protonation of adsorbed acac by H2O* to form Hacac* and OH* on Rh(111) (Hacac: acetylacetone (enol), acac: acetylacetonate) was studied in rev-vdW-DF2 (remark: the saddle is mainly another motion than the bond's breaking), where its O-H separation at the saddle point for the dissociating bond equals 1.45 angstrom, its d_TS(O-H), forming bond equals 1.05 angstrom, its imaginary frequency of the transition state (magnitude, rigid slab) equals 74 cm^-1, its net QTAIM charge on the adsorbate in the transition state equals -0.81 e and its zero-point energy correction to the forward activation energy equals 0.00 eV. The reaction Hf(OtBu)4 → Hf(OtBu)3* + OtBu* (Hf(OtBu)4 = tetrakis(tert-butoxo)hafnium) on pristine Mo(110) (in-plane cell area 1.54 nm², pressure of the gas 10 Pa) was studied in transition-state theory on optB88-vdW//r2SCAN+rVV10 (remark: r2SCAN+rVV10 missed its lab check on sticking probabilities), where its log10 of the net turnover frequency in s⁻¹ at 150 °C, neglecting competing reactions equals 4.1, its log10 of the net turnover frequency in s⁻¹ at 250 °C, neglecting competing reactions equals 4.0, its log10 of the net turnover frequency in s⁻¹ at 350 °C, neglecting competing reactions equals 4.0 and its log10 of the net turnover frequency in s⁻¹ at 450 °C, neglecting competing reactions equals 3.9.